Simulation summary

Crystal, Symmetry, Case, Functional, Remark, ΔE_sub [eV]
hexagonal Ir1 Sn1 Zr1, P-62c, "Mn-for-Ir substitution (10-fold site), 1-in-12 replacement", PET-OMat-S (machine-learned potential), -, 1.8
orthorhombic Cr1 Fe1 Ir2, Pmm2, "Mo-for-Cr substitution, 1-in-8 replacement", r2SCAN meta-GGA, "doubtful: the cells may be in different spin or electronic states, so their differences needn't come from the stated change", -6.2
tetragonal Ag1 Ba4 Mg3, P4/mmm, "In-for-Mg substitution (14-fold site), 1-in-12 replacement", DFT (PBEsol), doubtful, -0.8
Hf2TaS4Se2, P-3m1, "Sb substituting for S (site 2 of 2), 1 in 16", r2SCAN+D3(BJ), -, 3.4
Sn2Ge3SSe4, Cm, "Tl substituting for Sn (next to 6 Se), 1 in 6", r2SCAN meta-GGA, doubtful: it includes the strain energy of another functional's geometry, 0.0
Zr2Nb3Fe, R-3m, "Co substituting for Fe, 1 in 4", vdW-DF-C09, doubtful: it includes the strain energy of another functional's geometry, 0.0
B1 NbC, -, "Ba-for-Nb substitution, 1-in-16 replacement", LAK, doubtful: it includes the strain energy of another functional's geometry, 8.0
BaNbP2O8, C2/m, "Cl substituting for O (site 2 of 3), 1 in 24", HSE06 hybrid DFT, -, 3.7
tetragonal Pb2 Pt1, I4/mcm, "Bi-for-Pb substitution, 1-in-16 replacement", SevenNet-l3i5 (machine-learned potential), -, -0.1
triclinic Al4 Ga4 N1 P7, P1, "In-for-Ga substitution (site 1 of 4), 1-in-8 replacement", DFT (PBEsol), doubtful: it relaxed to a cell whose proportions differ from the given one's by over 8%, 0.7
trigonal Pt1 Rh1 Sr6, P-31c, "Ag-for-Pt substitution, 1-in-4 replacement", SevenNet-0 (machine-learned potential), -, 1.5
trigonal Rh1 Sn1, P-3m1, "Cu-for-Rh substitution, 1-in-18 replacement", DFT-LDA, doubtful: it includes the strain energy of another functional's geometry, 0.7
cubic O7 V2 Zr1, Pa-3, "Br-for-O substitution (next to 1 V), 1-in-28 replacement", HSE06 hybrid DFT, -, 2.4
gamma-VH₂, -, "Mo-for-vanadium substitution, 1-in-16 replacement", AM05, doubtful: it includes the strain energy of another functional's geometry, 0.9
monoclinic Pd1 S6 Ta2, C2/m, "Ir-for-Ta substitution, 1-in-6 replacement", PET-OMat-S (machine-learned potential), doubtful: it includes the strain energy of another functional's geometry, 3.6
tetragonal Al1 Fe3, P4/mmm, "Mo-for-Fe substitution (next to 4 Al and 10 Fe), 1-in-24 replacement", optB88-vdW, doubtful: it includes the strain energy of another functional's geometry, 0.8